DFT results

[r2SCAN+rVV10] Li5SbTe (P4/mmm), (112) surface: γ_surf = 0.55 J m⁻²
[DFT (r2SCAN)] Ir6BeZnGa4 (P4mm, #99), (001) face: γ_surf = 1.85 J m⁻²